Computed values

crystal; space group; case; experiment; theory; result
cubic Ta2CrFe; Fm-3m; biaxially strained by +1% in the (001) plane; -; GGA-PBEsol; lowest optical phonon at the zone centre (negative if imaginary) 164.0 cm⁻¹
LiH; Fm-3m; -; bulk modulus 33.1 GPa (0 K, adiabatic, 7Li isotope); GGA-PBEsol; bulk modulus 37 GPa
orthorhombic Sc3InN4; Pmmm; biaxially strained by +1.2% in the (010) plane; -; PBEsol on HSE06 bands + spin-orbit coupling; "electron mobility at 300 K (mean over directions) 323.1 cm²/(V s); electron mobility at 300 K (in the strained plane, on average) 436.8 cm²/(V s); electron mobility at 300 K (normal to the strained plane) 95.75 cm²/(V s); hole mobility at 300 K (mean over directions) 148.1 cm²/(V s); hole mobility at 300 K (in the strained plane, on average) 123.3 cm²/(V s)"
cubic Na3TeF; Pm-3m; under uniaxial strain of +3.6% in the [111] direction; -; r2SCAN+D4; static dielectric constant 10.0